Formula & Space group & System & Functional & Volume [Å3/atom] \\
\hline
HfAuAl & F-43m & - & r²SCANh & 20.3 \\
triclinic RbFe$_{2}$V$_{2}$O$_{8}$ & P$\bar{1}$ & - & r²SCAN+U & 14.3 \\
orthorhombic NiVO$_{4}$ & Cmcm & - & r²SCAN+U & 11.2 \\
Ca4Mn3O7 & R3 & - & r²SCAN+U & 12.6 \\
Zr7Rh3 & P63mc & - & r2SCAN & 20.9 \\
BaRu2O6 & P-31m & - & r2SCAN & 14.9 \\
orthorhombic FeNbV$_{2}$O$_{8}$ & Cmmm & - & r²SCAN+U & 10.5 \\
cubic Pd$_{2}$CuZn & Fm$\bar{3}$m & spin-unpolarized & r2SCAN & 13.5 \\
orthorhombic LaReRh$_{2}$Si$_{2}$ & Cmmm & - & r2SCAN & 16.9 \\
monoclinic yttrium hafnate & Cc & - & r2SCAN & 13.0 \\
cubic CaHfF$_{6}$ & - & - & r²SCAN0 & 19.1 \\
tetragonal CsMgBi & P4/nmm & - & PBE & 39.9 \\